Crystal  Space group  Case  Method  Remark  Formation energy [eV per atom]  measured
In2GaAsSb2  I-4m2  -  DFT-r2SCAN  -  -0.27  -
Ga2BAs2Sb  I-4m2  -  PET-OMAD-S (machine-learned potential)  -  0.06  -
Cu2ScGaO4  R-3m  2 + 2 superlattice  DFT (LDA)  doubtful: it includes the strain energy of another functional's geometry  -2.05  -
CsCl-type lithium iodide  -  -  PET-OMAD-S (machine-learned potential)  -  -1.07  LiI (cubic, Fm-3m): formation enthalpy = -271 kJ/mol, or -1.4 eV/atom